Simulation summary

When MgHfSiO5 [Cc] (at 12 GPa) is calculated with r²SCAN+D3(BJ)-ATM, the mean atomic volume is 11 Å³ per atom.
We ran PET-MAD-S 1.6+D3(BJ) (machine-learned potential) on ScClIBr [#5] and found that its E_form is -2.1 eV atom⁻¹.
When H₃S₂ [#1] (at 1.5 GPa) is calculated with HSE06+D3, the theoretical lowest direct bandgap is 5.042 eV.
We ran PBEsol on ordered In₁.₅Ga₀.₅S₂Te [#8] and found that its bulk modulus B is 19 GPa.